{"compound": "Al₃Ga₂Sb₃Te₃", "space_group": "#1", "method": "r2SCAN+rVV10", "mass density [g cm⁻³]": 4.88, "energy above the convex hull of competing phases [meV/atom]": 31, "cohesive energy per atom [eV/atom]": 3.34}
{"compound": "rutile niobium dioxide", "space_group": "#136", "expt.": "density = 5.9 g/cm³ (rutile type)", "method": "r²SCAN", "mass density [g cm⁻³]": 5.88, "energy above the convex hull of competing phases [meV/atom]": 51, "N(EF) [per eV per atom]": 0.48}
{"compound": "ordered NaInBiSb₂.₅As₀.₅", "space_group": "#6", "method": "r²SCAN", "mass density [g cm⁻³]": 5.67, "energy above the convex hull of competing phases [meV/atom]": 25, "cohesive energy per atom [eV/atom]": 2.50}
{"compound": "Tm2B5C", "space_group": "Pmc21", "method": "PBEsol", "mass density [g cm⁻³]": 7.99, "energy above the convex hull of competing phases [meV/atom]": 85, "N(EF) [per eV per atom]": 0.25}
{"compound": "HfPd₂S₆", "space_group": "#164", "method": "r2SCAN+rVV10", "mass density [g cm⁻³]": 5.26, "energy above the convex hull of competing phases [meV/atom]": 88, "cohesive energy per atom [eV/atom]": 4.53}
{"compound": "Be₁₁LiNbO₁₃", "space_group": "#156", "method": "r²SCAN", "mass density [g cm⁻³]": 3.56, "energy above the convex hull of competing phases [meV/atom]": 33, "cohesive energy per atom [eV/atom]": 6.22}
{"compound": "molybdenum sesquisulfide", "space_group": "#2", "expt.": "Mo2S3 (P21/m): density = 5.91 g/cm³ (288 K)", "method": "r2SCAN+rVV10", "mass density [g cm⁻³]": 5.77, "energy above the convex hull of competing phases [meV/atom]": 42, "cohesive energy per atom [eV/atom]": 5.10}
{"compound": "O₂TaTi", "space_group": "#166", "method": "SCAN", "mass density [g cm⁻³]": 9.30, "N(EF) [per eV per atom]": 0.44}
{"compound": "AgCuP₄", "space_group": "#14", "method": "r²SCAN", "mass density [g cm⁻³]": 4.71, "energy above the convex hull of competing phases [meV/atom]": 25, "cohesive energy per atom [eV/atom]": 3.48}
{"compound": "Cu₂DyP₂", "space_group": "#164", "method": "r²SCAN", "mass density [g cm⁻³]": 6.98, "N(EF) [per eV per atom]": 0.441}
{"compound": "BeCr₃Tc", "space_group": "#160", "method": "r²SCAN", "mass density [g cm⁻³]": 7.15, "energy above the convex hull of competing phases [meV/atom]": 167, "cohesive energy per atom [eV/atom]": 4.08}
{"compound": "CoS₄Zn₃", "space_group": "#215", "method": "r2SCAN+rVV10", "mass density [g cm⁻³]": 4.17, "energy above the convex hull of competing phases [meV/atom]": 18, "cohesive energy per atom [eV/atom]": 3.63}
{"compound": "ScRu2Al", "space_group": "Fm-3m", "method": "r²SCAN", "mass density [g cm⁻³]": 7.72, "energy above the convex hull of competing phases [meV/atom]": 35, "cohesive energy per atom [eV/atom]": 5.65, "N(EF) [per eV per atom]": 0.99}
{"compound": "Mg2SnTe4", "space_group": "I-4", "method": "r2SCAN+rVV10", "mass density [g cm⁻³]": 4.64, "energy above the convex hull of competing phases [meV/atom]": 53, "cohesive energy per atom [eV/atom]": 3.07}
{"compound": "AsCu₆Ge", "space_group": "#225", "method": "r²SCAN", "mass density [g cm⁻³]": 8.71, "energy above the convex hull of competing phases [meV/atom]": 61, "cohesive energy per atom [eV/atom]": 3.72, "N(EF) [per eV per atom]": 0.30}
{"compound": "NaBa4Be2Zr2B6O18ICl2", "space_group": "P42nm", "method": "r²SCAN", "mass density [g cm⁻³]": 4.12, "energy above the convex hull of competing phases [meV/atom]": 83, "cohesive energy per atom [eV/atom]": 6.26}
{"compound": "CdInPS", "space_group": "P3m1", "method": "r²SCAN", "mass density [g cm⁻³]": 4.70, "energy above the convex hull of competing phases [meV/atom]": 12, "cohesive energy per atom [eV/atom]": 3.03}
{"compound": "GeSbSi", "space_group": "#166", "method": "r2SCAN+D4", "mass density [g cm⁻³]": 4.65}
{"compound": "CsO₆Sc₂Ta", "space_group": "#148", "method": "r²SCAN", "mass density [g cm⁻³]": 4.54, "energy above the convex hull of competing phases [meV/atom]": 59, "cohesive energy per atom [eV/atom]": 6.67}
{"compound": "Al₆LiTi", "space_group": "#225", "method": "r²SCAN", "mass density [g cm⁻³]": 2.88, "energy above the convex hull of competing phases [meV/atom]": 34, "cohesive energy per atom [eV/atom]": 3.72, "N(EF) [per eV per atom]": 0.28}
{"compound": "Al₂MgTe₄", "space_group": "#111", "method": "r2SCAN+rVV10", "mass density [g cm⁻³]": 4.36, "energy above the convex hull of competing phases [meV/atom]": 17, "cohesive energy per atom [eV/atom]": 3.43}
{"compound": "HfO₁₆Po₇", "space_group": "#15", "method": "r²SCAN", "mass density [g cm⁻³]": 8.98, "energy above the convex hull of competing phases [meV/atom]": 24, "cohesive energy per atom [eV/atom]": 4.20}
{"compound": "MnP₅Si", "space_group": "#8", "method": "PBEsol", "mass density [g cm⁻³]": 3.82, "energy above the convex hull of competing phases [meV/atom]": 13}
{"compound": "ordered Sc₃Os₃Ge₁.₅Si₀.₅B", "space_group": "#174", "method": "r²SCAN", "mass density [g cm⁻³]": 10.53, "energy above the convex hull of competing phases [meV/atom]": 27, "cohesive energy per atom [eV/atom]": 6.38, "N(EF) [per eV per atom]": 0.29}